Q: What does r2SCAN+rVV10 with HSE06 band edges give for monoclinic SrGeO<sub>3</sub> (10-1) with a tetragonal NbAs (001) overlayer (remark: this method failed a lab check: a barrier's change between two metals on one substrate)?
A: The electron barrier is 1.31 eV and the hole barrier is 3.96 eV.

Q: What does r²SCAN give for tetragonal Y<sub>5</sub>Ru<sub>4</sub>Pt in P4/mmm?
A: The field gradient Vzz (Pt) is -13.3 ×10²¹ V/m² and the field gradient's asymmetry (Pt) is 0.00.

Task: estimate the HSE06 + spin-orbit coupling result for p-type carriers in triclinic CaSb<sub>2</sub>F<sub>12</sub> in P-1 (remark: The holes are so heavy that they may hop rather than move in bands, which the calculation assumes).
Answer: highest power factor over relaxation time (600 K) 4.2 ×10¹⁰ W/(m K² s) and highest power factor over relaxation time (900 K) 4.0 ×10¹⁰ W/(m K² s)

Q: What does r2SCAN with HSE06 band edges give for a lanthanum atom occupying a calcium lattice site in orthorhombic Ca<sub>2</sub>PdO<sub>4</sub> in Pbam (in equilibrium with the phases into which the crystal would decompose) (remark: further charges may be stable)?
A: The formation energy with Fermi level at valence band top (charge +1) is -0.65 eV.

Q: What does r²SCAN give for tetragonal Ca<sub>5</sub>AuSi<sub>2</sub> in I4/mcm?
A: The field gradient Vzz (Au) is -7.28 ×10²¹ V/m², the field gradient's asymmetry (Au) is 0.00, the quadrupole coupling size (Au) is 96.3 MHz and the highest NQR line (Au) is 48.2 MHz.

Q: What does r²SCAN give for tetragonal Sc<sub>3</sub>FePd<sub>2</sub> in P4/mmm?
A: The mean spins with what they induce (Fe) is 1.21 μB.

Q: What does r²SCAN give for tetragonal ScIr<sub>2</sub>Al in P4/mmm?
A: The field gradient Vzz (Ir) is -9.34 ×10²¹ V/m² and the field gradient's asymmetry (Ir) is 0.08.

Q: What does r²SCAN give for monoclinic YScW<sub>2</sub>N<sub>6</sub> in C2/c?
A: The electron polaron mass is 1.8 m_e and the hole polaron mass is 1.4 m_e.

Q: What does r²SCAN give for tetragonal ordered Sr<sub>3</sub>Ga<sub>0.5</sub>Al<sub>0.5</sub> in I4/mmm?
A: The states at the Fermi level per eV per atom of its element (Sr 4d) is 0.28, the states at the Fermi level per eV per atom of its element (Ga 4s) is 0.033, the states at the Fermi level per eV per atom of its element (Ga 4p) is 0.41 and the states at the Fermi level per eV per atom of its element (Al 3p) is 0.50.

Q: What does HSE give for CuMn3O8 in R-3m?
A: The calculated band gap is 0.61 eV.

Task: estimate the r2SCAN + spin-orbit coupling result for tetragonal Fe<sub>5</sub>B<sub>2</sub>P in I4/mcm.
Answer: orbital moments (spins along c, B) -0.002 μB, orbital moments (spins along c, P) -0.003 μB, orbital moments (spins along a, B) -0.003 μB and orbital moments (spins along a, P) -0.001 μB

Task: estimate the r2SCAN with HSE06 band edges result for tellurium on the barium site in monoclinic BaW<sub>2</sub>TeO<sub>9</sub> in P2<sub>1</sub> (remark: further charges may be stable).
Answer: zero phonon line (hole capture at charge 0) 2.84 eV, relaxation energy (hole capture at charge 0) 0.69 eV, mean phonon energy (hole capture at charge 0) 65 meV, classical barrier to nonradiative capture (hole capture at charge 0) 1.66 eV, emission peak if radiative (hole capture at charge 0) 2.15 eV and emission width at 300 K (hole capture at charge 0) 0.54 eV

Q: What does r²SCAN give for monoclinic Cu<sub>2</sub>CdSnSe<sub>2</sub>S<sub>2</sub> in C2?
A: The rms displacement at 298 K (Sn, a) is 0.097 Å, the rms displacement at 298 K (Sn, b) is 0.101 Å, the rms displacement at 298 K (Sn, c) is 0.101 Å, the rms displacement at 298 K (Se, a) is 0.107 Å, the rms displacement at 298 K (Se, b) is 0.108 Å and the rms displacement at 298 K (Se, c) is 0.106 Å.

Task: estimate the r2SCAN+rVV10 result for δ-MoN-structured MoN (0001) with a Bi (0001) overlayer.
Answer: work of adhesion (at most twice the metal's surface energy) 0.49 J/m²

Q: What does r²SCAN give for amorphous Ti0.8Hf0.2O2 on monolayer WSe2 (remark: a learned potential made the glass; this method failed its lab check)?
A: The insulator density is 4.379 g/cm³ and the insulator's optical permittivity is 4.513.

Task: estimate the HSE06 with a spin-orbit shift result for PbBi<sub>2</sub>Te<sub>4</sub>/GaTe bilayer.
Answer: calculated lower sheet's gap 2.105 eV and calculated upper sheet's gap 0.449 eV

Task: estimate the r²SCAN result for monoclinic KH<sub>4</sub>C<sub>2</sub>PO<sub>6</sub> in P2<sub>1</sub>.
Answer: rms displacement along one axis at 0 K (K) 0.066 Å, rms displacement along one axis at 0 K (H) 0.132 Å, rms displacement along one axis at 0 K (C) 0.064 Å, rms displacement along one axis at 0 K (P) 0.048 Å and rms displacement along one axis at 0 K (O) 0.071 Å

Task: estimate the r2SCAN + spin-orbit coupling result for monoclinic Fe<sub>3</sub>CoP<sub>4</sub> in Pm.
Answer: orbital moments (spins along [−0.28 0 1], Co) 0.008 μB

Q: What does r2SCAN + spin-orbit coupling give for hexagonal VRuAs in P-62m?
A: The orbital moments (spins along a, V) is -0.002 μB and the orbital moments (spins along [120], V) is -0.002 μB.

Q: What does r2SCAN + spin-orbit coupling give for cubic Sr<sub>2</sub>MnSnO<sub>6</sub> in Fm-3m?
A: The magnetic anisotropy constant is -0.0082 MJ/m³ and the magnetic anisotropy energy is -0.0062 meV per magnetic atom.

Q: What does r²SCAN give for orthorhombic TaVNiPt in Pmmm?
A: The field gradient Vzz (Ta) is 2.73 ×10²¹ V/m², the field gradient's asymmetry (Ta) is 0.50, the quadrupole coupling size (Ta) is 210 MHz and the highest NQR line (Ta) is 43.7 MHz.

Q: What does r²SCAN give for tetragonal Sr<sub>2</sub>FeHfO<sub>6</sub> in P4/mmm?
A: The Curie Weiss temperature is 564 K.

Task: estimate the HSE result for interstitial Sn in α-SnO in P4/nmm (remark: further charges may be stable).
Answer: transition level above valence band (+2/+1) 0.14 eV and transition level below conduction band (+2/+1) 0.20 eV

Task: estimate the r2SCAN + spin-orbit coupling result for tetragonal ScZrFeCo in P4mm.
Answer: orbital moments (spins along c, Fe) 0.028 μB and orbital moments (spins along a, Fe) 0.035 μB